Simulation summary

AgCuIn<sub>2</sub>S<sub>4</sub> in Ama2, #40 / MACE-MPA-0 (machine-learned potential) / transverse acoustic velocity v<sub>T</sub> in polycrystalline form: 1.936 km s⁻¹ / Debye temperature derived from elastic moduli: 226.3 K
Ti<sub>2</sub>GaC MAX phase, (11-20) biaxial strain, ε = -1.5% / DFT (PBEsol) / calculated E<sub>gap</sub>: 0.00 eV
RePt<sub>3</sub>S<sub>8</sub> in C2/m, #12 / vdW-DF-C09 (remark: doubtful: it includes the strain energy of another functional's geometry) / ΔE<sub>f</sub>: -0.44 eV atom⁻¹
AgAlTe2 in Amm2 / DFT-LDA / electronic DOS in a window of about ±0.4 eV centered on the Fermi energy: 0.188 states/eV per atom
Ga<sub>3</sub>Al<sub>4</sub>P<sub>6</sub>As in R3m, #160, (0001) biaxial strain, ε = +2.4% / HSE06 hybrid DFT / lattice strain perpendicular to the (0001) planes: -0.947 %
Pb2SnSTeSe in Cm, No. 8 / r²SCANh / calculated E<sub>g</sub>^dir: 0.993 eV
Ba5Ga6 in P-6m2 / DFT (PBEsol) / bulk elastic modulus: 31 GPa
Pd<sub>5</sub>Co<sub>2</sub>Sn in I4/mmm, #139 / r2SCAN meta-GGA / stiffness matrix element C13: 138.7 GPa / stiffness matrix element C33: 218.4 GPa / stiffness matrix element C44: 66.28 GPa / max. atomic spin moment m<sub>s</sub>: 2.219 Bohr magnetons / ν<sub>H</sub>: 0.351 / v<sub>L</sub> (polycrystal): 4.719 km s⁻¹
Nb<sub>4</sub>Mn<sub>3</sub>Fe in Pmmm, #47 / PET-OMat-S (machine-learned potential) / G<sub>VRH</sub>: 78.39 GPa / Young's modulus (Voigt–Reuss–Hill average): 207.2 GPa / ν<sub>H</sub>: 0.322 / v<sub>L</sub> (polycrystal): 5.927 km s⁻¹ / transverse acoustic velocity v<sub>T</sub> in polycrystalline form: 3.040 km s⁻¹ / Debye temperature derived from elastic moduli: 415.8 K
PdFe<sub>8</sub>Pt<sub>3</sub> in P2/m, #10 / PET-OMat-S (machine-learned potential) / bulk elastic modulus: 140 GPa
YLu<sub>2</sub>Au<sub>3</sub> in P4/mmm, #123 / LAK / ΔE<sub>f</sub>: -0.85 eV atom⁻¹
VNiGe in P-6m2, #187, [0001], [1-100] shear strain component = +1.5% / DFT (PBEsol) / calculated E<sub>gap</sub>: 0.00 eV